Computed values

Compound, Space group, Theory, Remark, Net magnetic moment [μB per atom]
ZrV2S5, P21/m, r2SCAN+rVV10, the magnetic order is undecided, 0.5
sillimanite (Al2SiO5), -, SCAN, -, 0.0
cupric sulfate, C2/c, r2SCAN+U, -, 0.0
La2MnRuP2O2, P-4m2, r2SCAN, the magnetic order is undecided, 0.3
YRuO6Cl, Pc, r2SCAN+rVV10, -, 0.0
BiFeSiO5, Cc, r2SCANh, -, 0.0
CsRbTl2Fe2Cr2V2O10(PO4)2, P21/m, r2SCAN+U, -, 0.0
ZnTa2O5, Cmcm, r2SCAN, -, 0.0